{"formula": "amorphous MoO3 with 4.1 OH per nm² (a model of molybdenum's native oxide)", "case": "reaction OH* + AcOH → OAc* + H2O (AcOH = acetic acid), 1.46 nm² cell, gas at 10 Pa", "xc": "transition-state theory on r2SCAN+rVV10", "remark": "this method missed its lab check on sticking probabilities; a lower path may exist; one patch of a glass that a learned potential made", "activation energy for reaction out of the adsorbed state from the Arrhenius equation at 250 °C [eV]": 0.60, "log10 A (s⁻¹), reaction from the adsorbed state, 250 °C": 12.2, "base-10 logarithm of the unimolecular rate constant from the adsorbed state in s⁻¹ at 250 °C": 6.4, "log10 k_r (reverse reaction, k_r in s⁻¹) at 250 °C": 12.1, "lg of the reactive collision probability at the surface at 250 °C": -1.5}
{"formula": "bare Mo(110)", "case": "reaction Mo(cht)(CO)3 → Mo(cht)(CO)3* (between the inhibitors; Mo(cht)(CO)3 = tricarbonyl(cycloheptatriene)molybdenum) at a full inhibitor layer of ethanol (bound by EtOH → C2H5O* + ½ H2; 5.9 per nm²), less one molecule per cell,, 1.54 nm² cell, gas at 10 Pa", "xc": "transition-state theory on r2SCAN+rVV10", "remark": "not checked against measurements; from a constrained structure, not a true saddle; the inhibitors move aside, over an unknown barrier; the reference layer relaxed to a lower form; the top may be a constrained point on the way into the layer; with estimated vibrations", "activation energy for reaction out of the adsorbed state from the Arrhenius equation at 250 °C [eV]": 0.99, "log10 A (s⁻¹), reaction from the adsorbed state, 250 °C": 10.1, "base-10 logarithm of the unimolecular rate constant from the adsorbed state in s⁻¹ at 250 °C": 0.6, "log10 k_r (reverse reaction, k_r in s⁻¹) at 250 °C": -34.0, "lg of the reactive collision probability at the surface at 250 °C": -12.6}
{"formula": "amorphous HfO2 with 6.7 OH per nm²", "case": "reaction O-H* + HfI4 → O-HfI3* + HI at a full inhibitor layer of trimethoxy(propyl)silane (bound by Si(nPr)(OMe)3 + H* → SiC5H13O2* + CH4O; 2.5 per nm²), 1.19 nm² cell, gas at 10 Pa", "xc": "transition-state theory on r2SCAN+rVV10", "remark": "not checked against measurements; an unconfirmed saddle; one patch of a glass that a learned potential made; with estimated vibrations", "activation energy for reaction out of the adsorbed state from the Arrhenius equation at 250 °C [eV]": 0.61, "log10 A (s⁻¹), reaction from the adsorbed state, 250 °C": 12.2, "base-10 logarithm of the unimolecular rate constant from the adsorbed state in s⁻¹ at 250 °C": 6.4, "log10 k_r (reverse reaction, k_r in s⁻¹) at 250 °C": 3.2, "lg of the reactive collision probability at the surface at 250 °C": -7.3}
{"formula": "amorphous TiO2 with 4.1 OH per nm²", "case": "reaction O-H* + HfCl4 → O-HfCl3* + HCl at a full inhibitor layer of bis(dimethylamino)dimethylsilane (bound by SiMe2(NMe2)2 + H* → SiC4H12N* + C2H7N; 2.0 per nm²), 1.46 nm² cell, gas at 10 Pa", "xc": "transition-state theory on r2SCAN+rVV10", "remark": "not checked against measurements; from a constrained structure, not a true saddle; one patch of a glass that a learned potential made; the products lie above the transition state; with estimated vibrations", "activation energy for reaction out of the adsorbed state from the Arrhenius equation at 250 °C [eV]": 0.63, "log10 A (s⁻¹), reaction from the adsorbed state, 250 °C": 13.1, "base-10 logarithm of the unimolecular rate constant from the adsorbed state in s⁻¹ at 250 °C": 7.1, "lg of the reactive collision probability at the surface at 250 °C": -0.3}